DFT results

DFT-r2SCAN predicts that BaMg2OsH8 in P42/mmc, no. 131 has a density of 4.79 g/cm3.

DFT-r2SCAN predicts that Ti6Co5 in Cmmm, no. 65 has an average Bader volume per Ti atom of 10.7 Å^3 and an average Bader volume per Co atom of 18.0 Å^3.

DFT-r2SCAN gives Ni2Pt6B in Fm-3m, no. 225 a magnetization M of 0.00 μ_B/atom.

DFT-r2SCAN predicts that Li6TlIrO6 in R-3m, no. 166 has an effective mass of holes in the a–b plane of 6.4 mₑ and a c-axis hole mass mh,c of 15 mₑ.